{"compound": "vacuum-separated Hf₀.₅Zr₀.₅O₂ (001) slab containing 6 cation planes and constructed from the tetragonal structure (space group P42/nmc)", "system": "uncapped, strained +1.5% along both in-plane axes, Hf and Zr each occupying every other cation plane, face indexed on a 3.6 × 3.6 × 5.2 Å lattice", "method": "PBEsol on r2SCAN+rVV10 geometries", "remark": "not checked against measurements; it may have no barrier to the lower form; only metastable", "surface energy γ (mean of both faces, relative to the equally strained crystal) [J m⁻²]": 1.32, "formation energy from unstrained monoclinic (P21/c) bulk [meV per cation]": 499.9, "absolute vacuum-level difference between the two surfaces [eV]": 0.00}